Calculated properties

Crystal & Space group & Functional & Result \\
\hline
TaIrCo2 & P4/mmm & SevenNet-0 (machine-learned potential) & E_f -0.35 eV atom⁻¹ \\
In3Sc2Y3N8 & Cm & LDA & atomic volume 12.7 Å³/atom \\